Crystal & Case & Theory & Remark & Result \\
\hline
reaction Ir(EtCp)(chd)* + O* → Ir(EtCp)* + cyclo[CH(O)CHCH2CH2CHCH]* on Ir(100) & chd: 1,3-cyclohexadiene & harmonic transition-state theory on rev-vdW-DF2 & this method missed its lab check on barriers; the path may rise further; only an estimate, as no saddle converged & common logarithm of the rate constant of the back reaction in s⁻¹ per site, at 300 °C and unit coverages -31.5 \\
reaction AlH2(dmap)* → AlH(dmap)* + H* on Al/Cu-terminated θ-CuAl2(101) & dmap: 1-dimethylamino-2-propoxide & harmonic transition-state theory on RPBE//rev-vdW-DF2 & the path may not begin at the reactant's pose & common logarithm of the rate constant of the back reaction in s⁻¹ per site, at 300 °C and unit coverages 6.4; base-10 logarithm of the reactive sticking coefficient at 300 °C -3.6 \\
reaction Cu(P(CH3)3)(acac)* → Cu(CH3C(O)CHC(CH2)O)(P(CH3)3)* + H* on Al/Cu-terminated η2-CuAl(001) (axes b < c < a) & acac: acetylacetonate & harmonic transition-state theory on r²SCAN+rVV10//rev-vdW-DF2 & the same calculation in rev-vdW-DF2 missed its lab check on barriers; a bond is so stretched that an adsorbate may be little more than its pieces & common logarithm of the rate constant of the back reaction in s⁻¹ per site, at 300 °C and unit coverages 1.2 \\
the reaction NO* → N* + O* on Si/Ti-terminated Ti5Si3(0001) & - & harmonic transition-state theory on RPBE//rev-vdW-DF2 & the program warned about an electronic state; an adsorbed atom has sunk below the surface & common logarithm of the rate constant of the back reaction in s⁻¹ per site, at 300 °C and unit coverages -36.8 \\
SiH$_{2}$Cl$_{2}$* → SiHCl$_{2}$* + H* over Si-terminated NbSi$_{2}$(10$\bar{1}$2) in the presence of 7.8 CH$_{3}$O per nm² & surface cell area 1.53 nm² & harmonic transition-state theory on rev-vdW-DF2 & this method missed its lab check on clean surfaces' barriers; the surface itself rearranges; the saddle has no imaginary mode on a rigid slab; the layer rearranges into a higher form than its reference, and a lower one may exist & common logarithm of the rate constant of the back reaction in s⁻¹ per site, at 300 °C and unit coverages 6.9 \\
the reaction SiH2I2* → SiH2I* + I* on Si-terminated NiSi2(111) precovered with 8.7 Cl per nm² & 1.15 nm² cell & harmonic transition-state theory on r²SCAN+rVV10//rev-vdW-DF2 & the same calculation in rev-vdW-DF2 missed its lab check on clean surfaces' barriers; the surface itself rearranges; the layer rearranges into a higher form than its reference, and a lower one may exist; an adsorbed state may be short-lived; the barrier may be too high, as the path starts above the reactants' lowest state & common logarithm of the rate constant of the back reaction in s⁻¹ per site, at 300 °C and unit coverages 3.0 \\
decomposition of SiH$_{2}$Cl$_{2}$* to SiHCl$_{2}$* + H* over Ni/Si-terminated NiSi(111) in the presence of coadsorbed CH$_{2}$CHCH$_{2}$ (1.7 nm⁻²) & surface cell area 1.16 nm² & harmonic transition-state theory on RPBE//rev-vdW-DF2 & the saddle is mainly another motion than the bond's breaking & common logarithm of the rate constant of the back reaction in s⁻¹ per site, at 300 °C and unit coverages -0.7; log10 of the reactive sticking coefficient at 300 °C, neglecting site blocking by the layer -9.1 \\
elementary step SiH$_{2}$I$_{2}$* → SiH$_{2}$I* + I* on C54-phase TiSi$_{2}$(111) (Si termination) with I pre-adsorbed at 5.9 per nm² & surface cell area 1.36 nm² & harmonic transition-state theory on RPBE//rev-vdW-DF2 & the surface itself rearranges; the layer has a lower arrangement that the search missed & common logarithm of the rate constant of the back reaction in s⁻¹ per site, at 300 °C and unit coverages 1.8 \\
the reaction SiHCl2* → SiCl2* + H* on Mo/Si-terminated tetragonal MoSi2(110) & - & harmonic transition-state theory on r²SCAN+rVV10//rev-vdW-DF2 & the same calculation in rev-vdW-DF2 missed its lab check on barriers & common logarithm of the rate constant of the back reaction in s⁻¹ per site, at 300 °C and unit coverages 10.2 \\
Si$_{2}$H$_{6}$* → SiH$_{3}$SiH$_{2}$* + H* on Rh(111) with 2.5 Me-amd per nm² & 1.57 nm² cell, Me-amd: N,N'-dimethylacetamidinate & harmonic transition-state theory on RPBE//rev-vdW-DF2 & an adsorbate has partly split; the saddle has no imaginary mode on a rigid slab; the saddle is mainly another motion than the bond's breaking; further bonds break past the saddle & common logarithm of the rate constant of the back reaction in s⁻¹ per site, at 300 °C and unit coverages -15.7 \\
surface step Si$_{3}$H$_{8}$(ads) → SiH$_{3}$SiH$_{2}$(ads) + SiH$_{3}$(ads) on Co/Si-terminated CoSi(100) with a preadsorbed CH$_{2}$CHCH$_{2}$ coverage of 3.4 nm⁻² & surface cell area 1.17 nm² & harmonic transition-state theory on rev-vdW-DF2 & this method missed its lab check on clean surfaces' barriers; the layer rearranges into a higher form than its reference, and a lower one may exist; the barrier may be far too high, as the path may not begin at the reactant's lowest pose; a lower path, on which other bonds change too, may exist & common logarithm of the rate constant of the back reaction in s⁻¹ per site, at 300 °C and unit coverages -13.8 \\
reaction C2* → 2 C* on Ru/Si-terminated CsCl-type RuSi(110) precovered with 12.3 Si per nm² & surface cell area 0.97 nm² & harmonic transition-state theory on optB88-vdW//rev-vdW-DF2 & the same calculation in rev-vdW-DF2 missed its lab check on clean surfaces' barriers; the saddle has no imaginary mode on a rigid slab & common logarithm of the rate constant of the back reaction in s⁻¹ per site, at 300 °C and unit coverages 0.0 \\
the reaction Sc(CH3NC(CH3)NCH2)Cp2* → ScCp2* + CH3NC(CH3)NCH2* on Sc/Si-terminated ScSi(010) (axes c < a < b) & - & harmonic transition-state theory on RPBE//rev-vdW-DF2 & only an estimate, as no saddle converged & common logarithm of the rate constant of the back reaction in s⁻¹ per site, at 300 °C and unit coverages 4.5 \\
reaction Ru(C6H6)(chd)* + O* → Ru(cyclo[CCHCHCHCHCH])(chd)* + OH* on Ru(0001) & chd: 1,3-cyclohexadiene & harmonic transition-state theory on rev-vdW-DF2 & this method missed its lab check on barriers; an adsorbate's ring lies on the surface, and has nearly left its metal & common logarithm of the rate constant of the back reaction in s⁻¹ per site, at 300 °C and unit coverages -14.5 \\
the reaction Ir(C2H4)* → Ir* + C2H4* on Al/Ir-terminated IrAl(110) precovered with 5.9 AlCl per nm² & 1.02 nm² cell & harmonic transition-state theory on r²SCAN+rVV10//rev-vdW-DF2 & the same calculation in rev-vdW-DF2 missed its lab check on clean surfaces' barriers; an adsorbed state may be short-lived; the layer rearranges into a higher form than its reference, and a lower one may exist; only an estimate, as no saddle converged & common logarithm of the rate constant of the back reaction in s⁻¹ per site, at 300 °C and unit coverages -1.3 \\
the reaction SiH3CH3* → SiH2CH3* + H* on Si-terminated CoSi2(111) precovered with 1.8 PF3 per nm² & 1.12 nm² cell & harmonic transition-state theory on RPBE//rev-vdW-DF2 & - & common logarithm of the rate constant of the back reaction in s⁻¹ per site, at 300 °C and unit coverages 2.5 \\